Computed values

We ran N12 on La4BiAsSb2 in P2/m and found that its density of states within about 0.2 eV of the Fermi level is 0.161 states/eV per atom. When Sc3In3Ga2N8 in P2/m (under biaxial strain of -1.2% in the (010) plane) is calculated with HSE06, the theoretical band gap is 2.46 eV.